Calculated properties

1. α-quartz SiO2(0001) (bare, siloxane-bridged surface, no silanols), etch step (*O)3SiF + HF(g) + HF(g) → (*O)2SiF2 + *OH + HF(g) (HF breaking the Si-O back bond, with a second HF as the proton's relay; once the site has reacted with 1 HF), 1.44 nm² surface cell: r2SCAN+rVV10 (remark: one edge is a state of the slab's back) energy of the highest occupied state of the initial slab, referenced to vacuum -8.63 eV, lowest unoccupied level of the slab relative to the vacuum level before reaction -2.39 eV, position of the slab's highest occupied electronic level after the step and loss of any gaseous product (vacuum level set to zero) -8.55 eV, lowest unoccupied energy level of the slab relative to vacuum after the reaction step and removal of any gaseous product -2.38 eV
2. Si2N2O (amorphous, surface groups per nm²: 1.7 NH2, 3.4 OH, 3.4 NH), etch step (*NH)2(*O)Si(OH) + H2O(g) + H2O(g) → (*NH)2Si(OH)2 + *OH + H2O(g) (H2O breaking the Si-O back bond, with a second H2O as the proton's relay), site: Si, initial bonds: O 1.62 Å, O 1.66 Å, N 1.70 Å, N 1.73 Å, bond broken: 1.66 Å, cell area: 1.18 nm²: r2SCAN+rVV10 (remark: its edge-sharing tetrahedra may be unusually reactive; one patch of a glass that a learned potential made; one site of one small amorphous model; the surface is metastable, as it has a lower form) position of the slab's highest occupied electronic level after the step and loss of any gaseous product (vacuum level set to zero) -5.93 eV, lowest unoccupied energy level of the slab relative to vacuum after the reaction step and removal of any gaseous product -1.54 eV, Δμ_⊥ per cell (outward positive, post-step minus pre-step surface, any gas product gone) -0.21 e Å
3. hydroxylated hexagonal La2O3(0001), with 10.0 OH per nm², etch step *La + *OH + HF(g) → *La-F + H2O(g) (HF turning OH into H2O), 1.20 nm² surface cell: r2SCAN+rVV10 (remark: the surface has many forms, and lower ones may exist; the surface is metastable, as it has a lower form) energy of the highest occupied state of the initial slab, referenced to vacuum -4.61 eV, lowest unoccupied level of the slab relative to the vacuum level before reaction -0.85 eV, position of the slab's highest occupied electronic level after the step and loss of any gaseous product (vacuum level set to zero) -4.63 eV, lowest unoccupied energy level of the slab relative to vacuum after the reaction step and removal of any gaseous product -0.86 eV
4. clean AlN(11-20), neutral Sc atom on Al's site, 1.07 nm² cell: r2SCAN+rVV10 (remark: its k-points omit Γ, so the gap may be too wide) energy of the highest occupied slab level, Sc in the top atomic layer, vacuum-referenced -5.61 eV, lowest unoccupied level of the slab with Sc in the top atomic layer, relative to vacuum -1.89 eV, HOMO energy of the slab with Sc in the second atomic layer vs. vacuum -6.11 eV, bottom of the unoccupied states of the slab with Sc in the second atomic layer, relative to the vacuum level -2.15 eV
5. hydroxylated monoclinic HfO2 (001) with a bridging OH density of 7.6 nm⁻², reaction O-Zr(C5H5)(NMe2)2* + H2O → O-Zr(C5H5)(NMe2)(OH)* + HNMe2 (co-reactant's ligand exchange; following O-H* + ZrCp(NMe2)3 → O-Zr(C5H5)(NMe2)2* + HNMe2; the grafted Zr is bonded to two O and one OH of the surface), 1.06 nm² supercell: r2SCAN+rVV10 energy of the slab's highest occupied state with respect to vacuum prior to reaction -5.27 eV, slab LUMO energy relative to vacuum before the reaction step -1.62 eV, Δμ_z per cell at the TS relative to the surface before reaction (z along the outward normal) -0.03 e Å, TS partial charge on the reacting Hf atom (Hirshfeld partitioning) 0.90 e
6. slab of Ge(111) whose top-layer atoms are each capped with one H, etch step (*Ge)GeH3 + *Ge-H → *Ge + *Ge + GeH4(g) (GeH4 leaving, with a neighbour's H; once the site has reacted with 2 H2), 1.25 nm² surface cell: r2SCAN+rVV10 (remark: its k-points omit Γ, so the gap may be too wide) energy of the highest occupied state of the initial slab, referenced to vacuum -4.74 eV, lowest unoccupied level of the slab relative to the vacuum level before reaction -3.20 eV
7. GaSb(110) (clean surface), etch step *Ga + *SbH2 + HCl(g) → *Ga-Cl + SbH3(g) (HCl turning SbH2 into SbH3; once the site has reacted with 2 HCl), 1.58 nm² surface cell: r2SCAN+rVV10 (remark: its k-points omit Γ, so the gap may be too wide) energy of the highest occupied state of the initial slab, referenced to vacuum -5.49 eV, lowest unoccupied level of the slab relative to the vacuum level before reaction -4.17 eV, position of the slab's highest occupied electronic level after the step and loss of any gaseous product (vacuum level set to zero) -5.71 eV, lowest unoccupied energy level of the slab relative to vacuum after the reaction step and removal of any gaseous product -4.43 eV
8. pristine α-Al2O3(1-102), etch step *Al + *OH + HF(g) → *Al-F + H2O(g) (HF turning OH into H2O; once the site has reacted with 1 HF), 1.22 nm² surface cell: r2SCAN+rVV10 position of the slab's highest occupied electronic level after the step and loss of any gaseous product (vacuum level set to zero) -7.47 eV, lowest unoccupied energy level of the slab relative to vacuum after the reaction step and removal of any gaseous product -3.49 eV, Δμ_⊥ per cell (outward positive, post-step minus pre-step surface, any gas product gone) -0.51 e Å
9. hydroxylated MgO(111), with 13.1 bridging OH per nm², reaction O-H* + Ti(NMe2)4 → O-Ti(NMe2)3* + HNMe2 (first ligand exchange), 0.91 nm² cell: r2SCAN+rVV10 energy of the slab's highest occupied state with respect to vacuum prior to reaction -3.81 eV, slab LUMO energy relative to vacuum before the reaction step -0.59 eV, ε_HOMO of the product slab relative to the vacuum level after removal of any volatile product -4.36 eV, slab LUMO energy relative to vacuum after the reaction step (any gaseous product removed) -1.64 eV
10. 4H-SiC(0001), with one H on each top Si atom, etch step (*C)3Si• + CHF3(g) → (*C)3SiF + CHF2(g) (the dangling bond taking F from CHF3), 0.98 nm² cell: r2SCAN+rVV10 (remark: on the hexagonally stacked one of this polytype's two terraces) energy of the highest occupied state of the initial slab, referenced to vacuum -5.37 eV, lowest unoccupied level of the slab relative to the vacuum level before reaction -3.63 eV, transition-state shift in the cell's outward dipole moment, referenced to the surface before the step 0.21 e Å
11. GaAs(110) (clean surface), etch step CHF3(g) → CHF2 (on 1 As) + F (on 1 Ga) (CHF3 breaking its C-F bond), 1.35 nm² surface cell: r2SCAN+rVV10 (remark: its k-points omit Γ, so the gap may be too wide) energy of the highest occupied state of the initial slab, referenced to vacuum -5.54 eV, lowest unoccupied level of the slab relative to the vacuum level before reaction -3.86 eV
12. amorphous Si3N4 surface terminated with 4.3 NH2 and 4.3 NH per nm², etch step (*N)2(*NH)Si(OH) + H2O(g) + H2O(g) → (*N)(*NH)Si(OH)2 + *NH + H2O(g) (H2O breaking the Si-N back bond (to *N), with a second H2O as the proton's relay), fourfold-coordinated Si, initially 1.64 Å from O and 1.71/1.79/1.86 Å from its N neighbors, 1.86 Å bond dissociates, 1.16 nm² simulation cell: r2SCAN+rVV10 (remark: one patch of a glass that a learned potential made; one site of one small amorphous model; the surface is metastable, as it has a lower form) energy of the highest occupied state of the initial slab, referenced to vacuum -4.71 eV, lowest unoccupied level of the slab relative to the vacuum level before reaction -0.88 eV
13. bare m-ZrO2(001), etch step *OH + *OH → *O + H2O(g) (H2O forming from OH and a neighbouring OH; once the site has reacted with 2 HCl), 1.07 nm² surface cell: r2SCAN+rVV10 (remark: the initial surface may have a lower form; the surface is metastable, as it has a lower form) energy of the highest occupied state of the initial slab, referenced to vacuum -7.77 eV, lowest unoccupied level of the slab relative to the vacuum level before reaction -3.79 eV
14. Si(100)-(2×1):H with one H per dimer atom, etch step (*Si)2(*SiH)Si• + NF3(g) → (*Si)2(*SiH)SiF + NF2(g) (the dangling bond taking F from NF3), 1.18 nm² surface cell: r2SCAN+rVV10 (remark: its k-points omit Γ, so the gap may be too wide) energy of the highest occupied state of the initial slab, referenced to vacuum -5.11 eV, lowest unoccupied level of the slab relative to the vacuum level before reaction -3.98 eV, position of the slab's highest occupied electronic level after the step and loss of any gaseous product (vacuum level set to zero) -5.44 eV
15. otherwise Cl-covered Si(001)-2×1, reaction I* + H* → HI(g) (recombinative desorption) at the two atoms of one dimer (Ge-I and Ge-H), 2.36 nm² cell: r2SCAN+rVV10 (remark: its k-points omit Γ, so the gap may be too wide) energy of the slab's highest occupied state with respect to vacuum prior to reaction -6.31 eV, slab LUMO energy relative to vacuum before the reaction step -4.46 eV, ε_HOMO of the product slab relative to the vacuum level after removal of any volatile product -6.19 eV
16. clean (110) InP, reaction Ga(C2H5)3(g) → Ga(C2H5)2* + C2H5* (dissociative adsorption; Ga(C2H5)2 goes to the P atom and C2H5 to the In atom) at two bonded surface atoms (bare In and bare P), 1.47 nm² supercell: r2SCAN+rVV10 (remark: its k-points omit Γ, so the gap may be too wide) energy of the slab's highest occupied state with respect to vacuum prior to reaction -5.61 eV, slab LUMO energy relative to vacuum before the reaction step -3.66 eV
17. otherwise adsorbate-free GaP(110), reaction CH3* + H* → CH4(g) (recombinative desorption) at two top atoms that face each other across a trough (Ga-CH3 and P-H), 1.25 nm² supercell: r2SCAN+rVV10 (remark: its k-points omit Γ, so the gap may be too wide) energy of the slab's highest occupied state with respect to vacuum prior to reaction -5.58 eV, slab LUMO energy relative to vacuum before the reaction step -3.82 eV, ε_HOMO of the product slab relative to the vacuum level after removal of any volatile product -5.79 eV
18. bare β-Ga2O3(010), etch step Cl2(g) → Cl (on 1 O) + Cl (on 2 Ga), with the surface's O-Ga formed (Cl2 breaking its Cl-Cl bond), 1.37 nm² cell: r2SCAN+rVV10 (remark: the surface is metastable, as it has a lower form) energy of the highest occupied state of the initial slab, referenced to vacuum -6.44 eV, lowest unoccupied level of the slab relative to the vacuum level before reaction -4.57 eV, transition-state shift in the cell's outward dipole moment, referenced to the surface before the step -0.14 e Å
19. Al-adatom (2 × 2) structure of the clean AlN(0001) surface, neutral P atom on N's site, 1.00 nm² supercell: r2SCAN+rVV10 (remark: includes a rearrangement of the surface; its k-points omit Γ, so the gap may be too wide) highest occupied level of the slab (with P in the fourth atomic layer, relative to vacuum) -4.42 eV, lowest unoccupied level of the slab (with P in the fourth atomic layer, relative to vacuum) -3.04 eV, highest occupied level of the slab (with P in the sixth atomic layer, relative to vacuum) -4.48 eV, lowest unoccupied level of the slab (with P in the sixth atomic layer, relative to vacuum) -3.00 eV
20. a-InGaZnO4 slab with a surface OH concentration of 6.9 per nm², reaction O-H* + InCp → O-In* + CpH (first ligand exchange), 1.16 nm² supercell: r2SCAN+rVV10 (remark: one patch of a glass that a learned potential made) energy of the slab's highest occupied state with respect to vacuum prior to reaction -5.87 eV, slab LUMO energy relative to vacuum before the reaction step -4.00 eV, Δμ_z per cell at the TS relative to the surface before reaction (z along the outward normal) -0.10 e Å, TS partial charge on the reacting H atom (Hirshfeld partitioning) 0.06 e
21. GaN(10-10) slab whose top Ga atoms each carry one NH2 and whose top N atoms each carry one H, reaction NH2* + H2O2 → OOH* + NH3 (surface group's replacement), 0.99 nm² supercell: r2SCAN+rVV10 energy of the slab's highest occupied state with respect to vacuum prior to reaction -5.08 eV, slab LUMO energy relative to vacuum before the reaction step -2.52 eV, ε_HOMO of the product slab relative to the vacuum level after removal of any volatile product -5.18 eV, slab LUMO energy relative to vacuum after the reaction step (any gaseous product removed) -2.62 eV
22. clean (10-10) AlN, reaction Si2H6(g) → SiH3* + SiH3* (dissociative adsorption; SiH3 goes to the N atom and SiH3 to the Al atom) at two top atoms that face each other across a trough (bare Al and bare N), 1.23 nm² supercell: r2SCAN+rVV10 (remark: its k-points omit Γ, so the gap may be too wide) energy of the slab's highest occupied state with respect to vacuum prior to reaction -5.84 eV, slab LUMO energy relative to vacuum before the reaction step -2.42 eV
23. fluorinated bixbyite Y2O3(111), with 9.3 F per nm², etch step *YF3 + HF(g) → *YF3-F + H (on 1 O), where F is shared with Y (HF splitting its H-F bond), 1.94 nm² surface cell: r2SCAN+rVV10 (remark: one edge is a state of the slab's back; the surface has many forms, and lower ones may exist) energy of the highest occupied state of the initial slab, referenced to vacuum -5.62 eV, lowest unoccupied level of the slab relative to the vacuum level before reaction -2.05 eV